Calculations on the Nb-Ni compound NbNi2 [Immm] (+1.2% equibiaxial strain in (001)) with vdW-DF-cx (remark: doubtful: the differences between the cells may be largely numerical noise or rounding; without LO-TO splitting) yield a top optical phonon of 253 cm-1.